Formula & Space group & Method & V/N [Å3/atom] \\
\hline
Al$_2$ZnP$_2$I$_2$ & Fmm2 & PBE+D3(BJ) & 26.6 \\
ordered Hf$_{0.75}$Zr$_{0.25}$N & Imm2 & SevenNet-0 (machine-learned potential) & 11.8 \\